First-principles data

Q: What does r²SCAN+rVV10 shifted to the HSE06 gap give for Au2SCl2 (P-1)?
A: The onset of direct absorption at 10 per μm is 1.32 eV and the efficiency of an ideal solar cell 0.5 μm thick by direct absorption is 8.1 %.

Task: estimate the r²SCAN+rVV10 result for Cs3Pu2HfTe6 (C2/m).
Answer: electrons per atom (filled shells, Cs 5p) 6.0, band centre from the Fermi level (filled shells, Cs 5p) -10.22 eV, electrons per atom (filled shells, Pu 6d) 1.9, electrons per atom (filled shells, Pu 5f) 5.6, band centre from the Fermi level (filled shells, Pu 5f) -0.92 eV and electrons per atom (filled shells, Hf 5d) 2.7

Q: What does r²SCAN+U give for Ca2VO3 (P-3m1)?
A: The hole mass (in the ab plane) is 8.9 m_e.

Q: What does DFT-r2SCAN give for IrTiCa (P4/nmm)?
A: The width of hyperbolic range is 0.00 eV and the mean interband ε2 from 800 to 2500 nm is 20.